DFT results

With PW6B95-D3(BJ)//ωB97X-D3(BJ), we obtain for the reactant complex of the gas-phase abstraction Pt(MeCp)(CH3)3 + O → Pt(cyclo[C(CH2)CHCHCHCH])(CH3)3 + OH (total spin 1) (remark: not checked against measurements) an enthalpy minus the summed enthalpies of the isolated reactants, all at 298 K of -49.1 kJ/mol.
Calculations on the product complex of the gas-phase ligand exchange Hf(N(CH3)2)4 + AlH(CH3)2 → HfH(N(CH3)2)3 + Al(N(CH3)2)(CH3)2 (singlet) with ωB97M-V//ωB97X-D3(BJ) (remark: not checked against measurements) yield an enthalpy minus the summed enthalpies of the isolated reactants, all at 298 K of -168.0 kJ/mol.
With ωB97M-V//ωB97X-D3(BJ), we obtain for the reactant complex of the gas-phase abstraction Zr(N(CH3)2)4 + OH → Zr(CH3NCH2)(N(CH3)2)3 + H2O (doublet) (remark: not checked against measurements) an enthalpy minus the summed enthalpies of the isolated reactants, all at 298 K of -234.9 kJ/mol.
With r²SCAN-D4//ωB97X-D3(BJ), we obtain for the product complex in the Rh(SiHCl2)Cl2 + HCl silylation channel of the gas-phase RhCl3 + SiH2Cl2 reaction (multiplicity: singlet) (remark: not checked against measurements; a ground state's spin is unsure) an enthalpy minus the summed enthalpies of the isolated reactants, all at 298 K of -154.4 kJ/mol.
With ωB97M-V//ωB97X-D3(BJ), we obtain for the reactant complex of the gas-phase oxidative addition Rh(EtCp)(CO) + HBr → RhH(EtCp)Br(CO) (singlet) (remark: not checked against measurements) an enthalpy minus the summed enthalpies of the isolated reactants, all at 298 K of -73.1 kJ/mol.
Calculations on the product complex for the gas-phase protonolysis reaction SiF(OCH3)3 + CH3OH → Si(OCH3)4 + HF (multiplicity: singlet) with PBE0-D3(BJ)//ωB97X-D3(BJ) (remark: not checked against measurements) yield an enthalpy minus the summed enthalpies of the isolated reactants, all at 298 K of -2.9 kJ/mol.
Calculations on the post-reaction complex of the ligand exchange ReCl5 + AlI3 → ReCl4I + AlClI2 in the gas phase (total spin 1) with PW6B95-D3(BJ)//ωB97X-D3(BJ) (remark: not checked against measurements; strong spin-orbit coupling is left out) yield an enthalpy minus the summed enthalpies of the isolated reactants, all at 298 K of -121.7 kJ/mol.
Calculations on the reactant complex of the gas-phase protolysis PtClF(CO)2 + HF → PtF2(CO)2 + HCl (singlet) with ωB97M-V//ωB97X-D3(BJ) (remark: not checked against measurements) yield an enthalpy minus the summed enthalpies of the isolated reactants, all at 298 K of -44.2 kJ/mol.
With r²SCAN-D4//ωB97X-D3(BJ), we obtain for the MoO(CH3O)Cl3···CH3OH precursor complex on the gas-phase protolysis pathway to MoO(CH3O)2Cl2 + HCl (multiplicity: singlet) (remark: not checked against measurements) an enthalpy minus the summed enthalpies of the isolated reactants, all at 298 K of -60.4 kJ/mol.
With PBE0-D3(BJ)//ωB97X-D3(BJ), we obtain for the reactant complex of the gas-phase abstraction Ir(Me-amd)(CO)2 + O → Ir(CH3NC(CH3)NCH2)(CO)2 + OH (triplet; Me-amd: N,N'-dimethylacetamidinate) (remark: not checked against measurements) an enthalpy minus the summed enthalpies of the isolated reactants, all at 298 K of -113.5 kJ/mol.
Calculations on the reactant complex for gas-phase abstraction from Ga(C2H5)3 by CH3 to give Ga(CH3CH)(C2H5)2 and CH4 (doublet state) with r²SCAN-D4//ωB97X-D3(BJ) (remark: not checked against measurements) yield an enthalpy minus the summed enthalpies of the isolated reactants, all at 298 K of -24.5 kJ/mol.
With r²SCAN-D4//ωB97X-D3(BJ), we obtain for the product-side complex along the gas-phase abstraction path from IrCl3 + SiCl3 to IrCl2 + SiCl4 (S = 3/2) (remark: not checked against measurements; strong spin-orbit coupling is left out) an enthalpy minus the summed enthalpies of the isolated reactants, all at 298 K of -193.1 kJ/mol.
Calculations on an intermediate in the gas-phase formation of TiClF3 and SnCl3F from TiF4 and SnCl4 via ligand exchange (2S+1 = 1, both reactant-side and product-side bonds present) with ωB97M-V//ωB97X-D3(BJ) (remark: not checked against measurements) yield an enthalpy minus the summed enthalpies of the isolated reactants, all at 298 K of 27.9 kJ/mol.
Calculations on the reactant complex of the gas-phase addition WOF4 + SiH3N(CH3)2 → W(N(CH3)2)(SiH3O)F4 (multiplicity: singlet) with PW6B95-D3(BJ)//ωB97X-D3(BJ) (remark: not checked against measurements) yield an enthalpy minus the summed enthalpies of the isolated reactants, all at 298 K of -59.3 kJ/mol.
With PBE0-D3(BJ)//ωB97X-D3(BJ), we obtain for the product complex of the gas-phase protolysis InCp + CH3SH → In(CH3S) + CpH (multiplicity: singlet) (remark: not checked against measurements) an enthalpy minus the summed enthalpies of the isolated reactants, all at 298 K of 11.9 kJ/mol.
Calculations on the post-reaction complex of the ligand exchange RhF6 + SiCl4 → RhClF5 + SiCl3F in the gas phase (S = 3/2) with ωB97M-V//ωB97X-D3(BJ) (remark: not checked against measurements) yield an enthalpy minus the summed enthalpies of the isolated reactants, all at 298 K of -150.2 kJ/mol.
With r²SCAN-D4//ωB97X-D3(BJ), we obtain for the reactant complex of the gas-phase protolysis WHCp2F + HF → WCp2F2 + H2 (singlet) (remark: not checked against measurements) an enthalpy minus the summed enthalpies of the isolated reactants, all at 298 K of -61.1 kJ/mol.
Calculations on the post-reaction complex of the ligand exchange MoCl4 + GeH4 → MoHCl3 + GeH3Cl in the gas phase (total spin 1) with PBE0-D3(BJ)//ωB97X-D3(BJ) (remark: not checked against measurements) yield an enthalpy minus the summed enthalpies of the isolated reactants, all at 298 K of 22.2 kJ/mol.
With PW6B95-D3(BJ)//ωB97X-D3(BJ), we obtain for the Sn(CH3)F3···HF precursor complex on the gas-phase protolysis pathway to SnF4 + CH4 (multiplicity: singlet) (remark: not checked against measurements) an enthalpy minus the summed enthalpies of the isolated reactants, all at 298 K of -27.6 kJ/mol.
Calculations on the product complex of the gas-phase protolysis Cu(P(CH3)3)Cp + CH3OH → Cu(P(CH3)3)(CH3O) + CpH (singlet) with r²SCAN-D4//ωB97X-D3(BJ) (remark: not checked against measurements) yield an enthalpy minus the summed enthalpies of the isolated reactants, all at 298 K of 19.9 kJ/mol.
With r²SCAN-D4//ωB97X-D3(BJ), we obtain for the product complex of the gas-phase silylation Ru(CH2CHCH2)2(cod) + Si2H6 → Ru(CH2CHCH2)(SiH3)(cod) + SiH3CH2CHCH2 (singlet; cod: 1,5-cyclooctadiene) (remark: not checked against measurements) an enthalpy minus the summed enthalpies of the isolated reactants, all at 298 K of -21.0 kJ/mol.
With ωB97M-V//ωB97X-D3(BJ), we obtain for the reactant complex of the gas-phase oxidative addition NbHCp2 + Si2H6 → NbH(SiH3)2Cp2 (total spin 1) (remark: not checked against measurements) an enthalpy minus the summed enthalpies of the isolated reactants, all at 298 K of -13.9 kJ/mol.
Calculations on the product complex of the gas-phase ligand exchange Ti(CH3)2Cp2 + Zn(C2H5)2 → Ti(C2H5)(CH3)Cp2 + Zn(C2H5)(CH3) (singlet) with PW6B95-D3(BJ)//ωB97X-D3(BJ) (remark: not checked against measurements) yield an enthalpy minus the summed enthalpies of the isolated reactants, all at 298 K of -37.6 kJ/mol.
With ωB97M-V//ωB97X-D3(BJ), we obtain for the product complex of the gas-phase protolysis NiCp(NO) + HCOOH → Ni(HCOO)(NO) + CpH (multiplicity: singlet) (remark: not checked against measurements; spin-contaminated) an enthalpy minus the summed enthalpies of the isolated reactants, all at 298 K of 1.5 kJ/mol.